compound	space group	functional	resistivity times mean free path along worst axis [×10⁻¹⁶ Ω m²]
monoclinic scandium disilicide (ScSi2)	C2/m, monoclinic	DFT (r2SCAN)	39.8